We ran r²SCAN+SOC on a neutral S-on-Se antisite in KBiSSe (R3m) (28-atom cell, from the pure elements) (remark: doubtful: it includes the strain energy of another functional's geometry) and found that its formation enthalpy is -0.02 eV.
When a neutral Ni-on-Mg antisite (NiMg) (14-fold site) in Mg3Ni2In2 (No. 166) (28-atom supercell, referenced to the pure elements) is calculated with HSE (remark: doubtful: it includes the strain energy of another functional's geometry), the formation enthalpy is 0.20 eV.
When a neutral Nb-on-Si antisite (NbSi) in NbSi2 (No. 151) (supercell of 27 atoms, under silicon-rich conditions) is calculated with r²SCAN+rVV10 (remark: doubtful: it includes the strain energy of another functional's geometry), the formation enthalpy is 3.78 eV.
We ran LDA on a neutral Ge monovacancy (VGe) (site 1 of 6) in Sn3Ge3Si (No. 1) (42-atom supercell, referenced to the pure elements) (remark: doubtful: it includes the strain energy of another functional's geometry) and found that its formation enthalpy is 2.33 eV.
When a neutral P-on-Sb antisite (next to 4 In) in In3AlP2Sb2 (Amm2) (32-atom cell, from the pure elements) is calculated with HSE, the formation enthalpy is -0.58 eV.
We ran r²SCAN on a neutral P monovacancy (VP) (site 4 of 4) in In7P4Sb3 (No. 1) (28-atom supercell, referenced to the pure elements) and found that its formation enthalpy is 2.54 eV.
We ran GGA-PBEsol on a neutral Co monovacancy (VCo) in Mg2CoZn3 (No. 166) (24-atom supercell, referenced to the pure elements) and found that its formation enthalpy is 1.31 eV.
When a neutral Te vacancy (site 2 of 8) in Bi4Sb2SeTe8 (P3m1) (45-atom cell, from the pure elements) is calculated with r²SCAN+D3(BJ), the formation enthalpy is 1.86 eV.